## TiN in Fm$\bar{3}$m, No. 225, in compression along [100], other stresses relaxed
r2SCAN meta-GGA results
volume change (at 12% compressive strain): -7.0 %

## gas-phase reaction SeHBr → Se + HBr
PBE0-D3(BJ) results
remark: not checked against measurements
reaction enthalpy at 298 K: 168.2 kJ/mol
reaction entropy at 298 K and 1 bar: 100 J/(mol K)

## amorphous In-Ga-Zn oxide (In:Ga:Zn = 1:3:2), 10 non-hydroxyl O atoms (those within 4 Å of the defect) at interstitial H (charge -1; as a hydroxyl; nearest metals Ga at 2.3 Å, Zn at 2.6 Å, Ga at 2.7 Å, Zn at 2.9 Å and Zn at 3.3 Å)
r2SCAN meta-GGA results
remark: not checked against measurements; a learned potential made the glass; metals trap two of the electrons, and in HSE06 such forms are almost never as stable as charge +1; without the cell's charged background, about 0.2 eV higher per unit of positive charge
mean initial-state O 1s binding-energy shift (relative to the same atoms without the defect): 0.05 eV

## gas-phase dissociation TiCp(NMe2)3 → TiCp(NMe2)2 + NMe2
ωB97M-V//ωB97X-D3(BJ) results
remark: not checked against measurements
bond dissociation energy at 0 K: 2.60 eV

## TiAs in P6$_3$/mmc, No. 194, r2SCAN structure
LAK results
mean Fermi velocity: 3.40 ×10⁵ m/s

## gaseous CoCp(NH3)⁻, quartet, in loosely held pieces, anion of: ammine(cyclopentadienyl)cobalt
ωB97X-D3(BJ) results
remark: a structure keeps a stray imaginary mode; the ion is at best metastable
zero-point energy: 3.155 eV

## bare Ru(0001), bis(ethylcyclopentadienyl)ruthenium adsorbed on a full inhibitor layer of butylamine (bound by BuNH2 → C4H10N* + ½ H2; 2.5 per nm²), less one molecule per cell,, 1.57 nm² cell
transition-state theory on optB88-vdW//r²SCAN+rVV10 results
remark: not checked against measurements; with estimated vibrations
Arrhenius activation energy of molecular desorption (250 °C): 1.47 eV
log10 of the rate constant of molecular desorption in s⁻¹ (150 °C): 1.0
log10 of the rate constant of molecular desorption in s⁻¹ (250 °C): 4.3
log10 of the rate constant of molecular desorption in s⁻¹ (350 °C): 6.6

## AlN (wurtzite), Mg content 25% and Ta content 12.5% of cation sites, (0001) film at 0% biaxial strain, one quasi-random Al30Mg12Ta6N48 cell, lowest unconstrained path found for polarization reversal in 48 formula units
r2SCAN meta-GGA results
remark: not checked against measurements
switching barrier: 60.0 meV per formula unit

## gas-phase reaction SiI3OCH(CH3)2 → CH3CHCH2 + SiI3OH
CCSD(T)//PBE0-D3(BJ) results
remark: not checked against measurements
reaction enthalpy at 298 K: 72.5 kJ/mol

## [VO$_2$F$_3$]²⁻ in aqueous solution, trigonal bipyramidal, singlet
B3LYP-D4/C-PCM with no outer waters results
zero-point energy: 30.6 kJ/mol
coordination number of V: 5

## Cu(111) (clean surface), reaction Ta(NMe2)5 → Ta(NMe2)4* + NMe2* (Ta(NMe2)5 = pentakis(dimethylamido)tantalum) at a full inhibitor layer of butanethiol (bound by BuSH → C4H9S* + ½ H2; 6.1 per nm²), less one molecule per cell,, 1.48 nm² cell
optB88-vdW//r²SCAN+rVV10 results
remark: not checked against measurements; a surface atom is drawn up, over an unknown barrier; an unconfirmed saddle
transition-state energy (relative to the separated reactants): 1.70 eV
activation barrier (from the adsorbed state): 2.51 eV
shift of the transition-state energy by the inhibitor (inhibited less uninhibited surface, each at its best site): 1.63 eV

## the gas-phase dissociation MoO2EtCl⁺ → Mo(O)EtCl + O⁺
ωB97M-V//ωB97X-D3(BJ) results
remark: not checked against measurements; a ground state's spin is unsure
dissociation energy at 0 K: 10.04 eV

## Mo2N in I41/amd, Si on Mo's site, rich limits set by the pure elements or spontaneous vacancies, ignoring other compounds
optB86b-vdW on r²SCAN geometries results
remark: not checked against measurements; the host's order may not be its lowest; the perfect host can distort, which makes this less sure; may not be converged with the cell's size
solution energy (Mo-rich, Si from bulk Si): 0.22 eV
solution energy (N-rich, Si from bulk Si): -0.03 eV

## gaseous IrBr2
ωB97M-V//PBE0-D3(BJ) results
remark: spin-orbit coupling is treated only roughly
energy of the broken-symmetry doublet relative to the quartet: 57.5 kJ/mol

## bare α-Al2O3(0001), ordered monolayer of the alcohol C10H5F17O (R-OH → RO* + H*, R = 1H,1H,2H,2H-perfluorodecyl, H* on a surface anion), 2.56 molecules per nm², 1 per cell
BEEF-vdW on rev-vdW-DF2 geometries results
remark: not checked against measurements
reaction energy per molecule (from the uncoated surface and the gas, negative if favourable): -2.33 eV

## gas-phase dissociative ionization e⁻ + WCp(CO) → W(CO) + Cp⁺ + 2 e⁻
ωB97M-V//ωB97X-D3(BJ) results
remark: not checked against measurements; a ground state's spin is unsure
thermochemical threshold energy at 0 K: 13.04 eV

## Ru$_2$Si in Pnma, No. 62, Ru vacancy defect (VRu), the 4c Ru site whose nearest neighbor is Si at 2.44 Å
RPBE + dilute-defect thermodynamics results
remark: not checked against measurements
effective formation energy at low temperature (stoichiometric crystal): 1.38 eV

## reaction NH$_3$* + F* → NH$_2$* + HF* on Mo(110) precovered with 7.1 F per nm², 1.12 nm² cell
rev-vdW-DF2 results
remark: this method missed its lab check on clean surfaces' barriers; the layer rearranges into a higher form than its reference, and a lower one may exist; an adsorbed state may be short-lived
reverse activation barrier from the separately adsorbed products: 0.19 eV

## SiCl3CH2CHCH2 adsorbed on Co/Si-terminated CoSi2(110)
optB88-vdW//rev-vdW-DF2 results
remark: the same calculation in rev-vdW-DF2 missed its lab check on binding energies
harmonic free energy of adsorption at 10 Pa (200 °C): 0.03 eV
harmonic free energy of adsorption at 10 Pa (300 °C): 0.34 eV
harmonic free energy of adsorption at 10 Pa (400 °C): 0.65 eV

## the aqueous reaction HF + [BF2(OH)(OSiH3)]⁻ → [BF3(OH)]⁻ + SiH3(OH), undissociated molecules at 1 mol/L in pure water, no explicit solvent
PBE0-D3(BJ)/SMD//B3LYP-D4 results
remark: ωB97M-V favors borates' fluorination far too much, to judge by measurements; the continuum hydrates HF too weakly; continuum solvation is poor at so high a charge
Gibbs energy of reaction at 25 °C: -46.5 kJ/mol

## polar orthorhombic (Pca21) HfO2 with Ca on 6.25% of the cation sites and compensating vacancies on 3.12% of the O sites, stress-free, one quasi-random Hf30Ca2O62 cell, uniform polarization reversal with oxygen crossing the cation planes, through Pbcm
r²SCAN+rVV10 results
volume per cation site (at the transition state): 32.88 Å³
calculated band gap (at the transition state): 3.87 eV

## MgAg$_2$In in Fm$\bar{3}$m, No. 225
RPBE results
remark: not checked against measurements; the lattice has imaginary phonons at 295 K in one or more functionals
ballistic conductance per area (across the (001) plane): 0.601 ×10¹⁵ S/m²
ballistic conductance per area (across the (110) plane): 0.587 ×10¹⁵ S/m²
ballistic conductance per area (across the (111) plane): 0.608 ×10¹⁵ S/m²
ballistic conductance per area (mean over all planes): 0.597 ×10¹⁵ S/m²

## single gas-phase pair of neutral Ca and Ti atoms, lowest electronic state found, head-on collision, by centre-of-mass energy
scalar-relativistic r²SCAN results
remark: not checked against measurements
distance of closest approach (at 1000 eV): 0.4823 Å
distance of closest approach (at 3000 eV): 0.3206 Å

## N at the S site of monolayer GeS in its puckered, phosphorene-type phase (free-standing)
r²SCAN+rVV10 results
remark: such values missed their lab check
transition level above valence band (+1/0): -0.17 eV
transition level below conduction band (+1/0): 2.16 eV
transition level relative to the vacuum level (+1/0): -5.51 eV
transition level above valence band (0/-1): 0.71 eV
transition level below conduction band (0/-1): 1.27 eV
transition level relative to the vacuum level (0/-1): -4.63 eV